According to LAK on r²SCAN geometries, chlorine-doped rutile GeO2 (P42/mnm), 2.08% O-site substitution, 1.5×10²¹ cm⁻³ (without spin-orbit coupling, periodic arrangement of neutral dopant atoms, undoped bulk r2SCAN cell dimensions) (remark: not checked against measurements) has a Fermi level above the conduction band edge (undoped host with as many electrons in rigid bands) of 1.263 eV and a density of states at the Fermi level (undoped host with as many electrons in rigid bands) of 2.3e+21 per eV per cm³.

At the r²SCAN with semicore states level, an O atom (bonded to 2 In, 1 Ga and 1 Zn at 2.01 to 2.19 Å) in amorphous In-Ga-Zn oxide (In:Ga:Zn = 3:2:1) (defect-free, quenched sample 5) (remark: such values missed their lab check; a learned potential made the glass) shows a quadrupole coupling C_Q of ¹⁷O of -2.89 MHz.

According to RPBE-D3//r²SCAN+rVV10, SiMe3(NHSiMe3) adsorbed on bare wurtzite ZnO(10-10) (molecular adsorbate, areal density 0.54 nm⁻²) (remark: not checked against measurements; at best metastable, as a reacted form is lower in r2SCAN+rVV10) has an adsorption energy (negative if bound) of -1.73 eV.

At the r²SCAN+rVV10 level, the ZrSSe/SnSe2 heterobilayer (ZrSSe on top, S-Zr-Se from the bottom) with the top layer slid 1/6 of the long cell diagonal from AbC CaB stacking (ABC notation read from the bottom, anion planes capitalized, common strained lattice, AbC AbC reached at 1/3) (remark: not checked against measurements) shows an energy relative to AbC AbC stacking of 46.13 meV per unit cell, an interlayer spacing between the facing atomic planes of 3.431 Å and an electrostatic potential step (vacuum above minus below) of -150.2 mV.

According to rev-vdW-DF2, the reaction TiCpCl3* → TiCl3* + (Cp)* on Si/Ti-terminated Ti5Si3(0001) (remark: this method puts whole depositions too far uphill; the program warned about an electronic state) has a reaction energy (each species adsorbed separately) of -1.88 eV.

At the PBEsol level, Ca-W co-doped m-HfO2 (P21/c), 6.25 cat% Ca and 6.25 cat% W (zero external stress, random alloy modelled by one Hf28Ca2W2O64 SQS) (remark: not checked against measurements) shows an energy relative to the polar Pca21 phase of -49.0 meV per formula unit.

At the r²SCAN molecular dynamics level, one impact of a neutral 25 eV Ar atom on (0001) face of α-quartz SiO2 bearing 9.7 geminal Si–OH per nm², after 2.8 HCl per nm² were added (incident along the normal, on a line that passes 1.88 Å from Cl 2.1 Å above the top and 0.48 Å from H 0.6 Å above the top, slab at 0 K, at the moment of the greatest force on the projectile) (remark: the total energy wasn't well conserved; one trajectory, not a mean) shows a kinetic energy of the projectile of 10.87 eV.

At the LAK ΔSCF on r²SCAN geometries level, a Ga atom (neighbours O at 1.85, 1.93, 1.95 and 2.05 Å; H at 1.65 Å; nearest metal Ga at 2.85 Å; 1.65 Å from the defect) at an O vacancy with two H 4.0 and 5.8 Å away (charge +2; as one H on metal and a hydroxyl; the missing O was bonded to 3 Ga; the metals nearest to the vacant site are Ga at 2.1 Å, Ga at 2.2 Å, Ga at 2.6 Å, Ga at 2.8 Å and Ga at 3.0 Å) in a-InGaO (In:Ga = 1:5) (remark: not checked against measurements; a learned potential made the glass; includes a lasting rearrangement of the glass; without the cell's charged background, about 0.2 eV higher per unit of positive charge) shows a core-level Ga 2p binding-energy shift (relative to its element's mean in the defect-free film) of 0.16 eV.

At the rev-vdW-DF2 level, Ni(CH3CH(CH3)NC(CH3)NC(CH3)CH3) adsorbed on Al-terminated Ni2Al3(10-11) shows a net Bader charge on the adsorbate of -2.97 e, a work function change on adsorption (one adsorbate per 1.93 nm²) of -0.42 eV and a highest harmonic wavenumber of the adsorbate of 3127 cm-1.

According to HSE06, a Be_B-v_N pair in c-BN (ground-state structure at each charge state q) (remark: not checked against measurements) has a relaxation volume (charge +2, Fermi level at the valence band top) of 6.1 Å³, a relaxation volume (charge +2, Fermi level at the conduction band bottom) of 7.2 Å³, a slope of the formation energy with tensile biaxial strain in the (001) plane (charge +2, Fermi level at the valence band top) of -240 meV/%, a slope of the formation energy with tensile strain under uniaxial stress along [110] (charge +2, Fermi level at the valence band top, minimum over orientations) of -159 meV/% and a slope of the formation energy with tensile strain under uniaxial stress along [110] (charge +2, Fermi level at the valence band top, maximum over orientations) of -84 meV/%.

According to HISS, a near-interface Si vacancy with added H at Si3N4 on Si(001) (1.2 Å deep in Si, measured from interface 1) (remark: one site in one model; one charge is only metastable; includes a wider rearrangement of the stack; the same calculation in HSE06 missed its lab check) has a transition level above valence band of Si (-1/-2) of 4.12 eV and a transition level above valence band of Si (-1/-3) of 3.51 eV.

At the r²SCAN ΔSCF on r²SCAN+rVV10 geometries level, a surface Hf atom (bonded to 4 O, and to 2 F of the adsorbate; 0.9 Å below the adsorbate-free surface's top heavy atom) beside reacted NF3 (split into N (on O) and 3 × F (on Hf)) on clean (001)-oriented monoclinic HfO2 surface (adsorption density 0.95 nm⁻²) (remark: its lab check passed, but had no case like this; the surface is metastable, as it has a lower form; other products may be lower; less sure for a transition metal in a compound) shows a core-level Hf 4f7/2 binding-energy shift (relative to the substrate's own line) of 0.30 eV, an initial-state part of the Hf 4f7/2 shift (relative to the substrate's own line) of -0.01 eV and a final-state (screening) part of the Hf 4f7/2 shift (relative to the substrate's own line) of 0.31 eV.